DFT results

monoclinic Li8GeO6 in C2 / HSE / calculated min. direct gap 5.63 eV / mass density 2.76 g/cm³ / decomposition energy (negative if stable) 98 meV atom⁻¹
rhombohedral Cu3RhYb2 in R-3m / r²SCAN / net magnetic moment μ 0.00 μB/atom
rhombohedral GaGe4SCl in R3m / vdW-DF3-opt2 / E_form -0.33 eV/atom
Na4Cr2O8·3H2O in Fdd2 / r²SCAN / E_form -1.67 eV/atom
ZnSb2O3Cl2 in Pnma / r2SCAN, of the electrons alone, at long wavelengths / index of refraction (n) 1.997 / birefringence δ 0.055
orthorhombic SnCa3S4 in Pmmm / HSE / calculated min. direct gap 2.04 eV / mass density 3.21 g/cm³ / decomposition energy (negative if stable) 39 meV atom⁻¹
alpha-TiNI / rev-vdW-DF2 / mass density 5.01 g/cm³ / decomposition energy (negative if stable) 23 meV atom⁻¹ / electronic DOS g(EF) 0.02 per eV per atom
orthorhombic AlScB4 in Immm / r²SCAN / mass density 3.42 g/cm³ / E_coh per atom 5.87 eV/atom / electronic DOS g(EF) 0.211 per eV per atom
C-type Y2O3, temperature: 300 / GGA-PBEsol / largest principal value of the PBEsol BTE lattice thermal conductivity tensor at 300 K 12.58 W m⁻¹ K⁻¹ / directionally averaged isotopically pure lattice thermal conductivity κ_lat at 300 K from the Boltzmann transport equation with the PBEsol functional 12.67 W m⁻¹ K⁻¹ / 4ph share of the total scattering rate of heat-carrying phonons in a PBEsol phonon BTE calculation at 300 K 2 % / phonon mean free path at 50% cumulative lattice thermal conductivity at 300 K (BTE, PBEsol) 122.5 nm
cubic TlPd2Y in Fm-3m / r²SCAN / integrated solar absorptance A_sol of an optically flat surface 34 % / localised surface plasmon Q factor (−ε1/ε2) for 633 nm light 1.24 / R(633 nm) 65 % / visible light transmission (VLT) at 10 nm film thickness 60 % / 633 nm reflectivity contrast between light polarizations 0 points / intermediate principal plasma energy normalized to the largest 1
tetragonal PbCa3F4 in P4/mmm / r2SCAN+rVV10 / E_form -3.38 eV/atom
rhombohedral Au3Rb3Sb2 in R-3m / r2SCAN+rVV10 / electron band mass 0.31 m_0